DFT results

Rb2Al2BiAsH2 in Pm, 1 + 1 superlattice by TASK => me* 0.23 m0
PdNi2 in P-3m1, No. 164 by MGGAC => average DOS within approximately ±0.4 eV of the Fermi level 0.976 states/eV per atom, DOS spin polarization near EF -68.89 %, maximum atom-resolved spin moment 0.850 Bohr magnetons
Ni2SnSb in Amm2, No. 38 by PET-OMat-S (machine-learned potential) => volume per atom 16.8 Å^3/atom
HfZrTiRuN4 in Pm, 2 + 2 superlattice by DFT (r2SCAN) => volume per atom 10.7 Å^3/atom
LiNbO3-type MgTiO3 in R3c, No. 161 by hybrid DFT (HSE06) => orientationally averaged effective hole mass (harmonic average) 1.899 m0
CsAlBiH in P3m1, No. 156 by PET-MAD-S 1.6 (machine-learned potential) => incompressibility 25 GPa
CeSnO4 in R-3m, No. 166, superlattice period 1 + 1 by DFT (r2SCAN) => incompressibility 203 GPa
ZrNbMo2Ge2 in Pmn21, No. 31 by DFT-PBEsol => volume per atom 16.4 Å^3/atom
MgP2 in I4122 by hybrid DFT (HSE06) => calculated bandgap 2.04 eV
SrCaMgH6 in P-3m1, No. 164, superlattice period 2 + 2 by DFT (LDA) => orientationally averaged effective hole mass (harmonic average) 0.386 m0
RbBrCl2 in R-3m by DFT (r2SCAN) => formation energy -1.25 eV atom⁻¹ [lab value: RbBrCl2 (phase not stated): formation enthalpy -116.2 kcal/mol (298 K)]
Ni6SnSb in P-6m2, 1 + 1 superlattice by PET-OMat-S (machine-learned potential) => elastic Debye temperature θD 353.9 K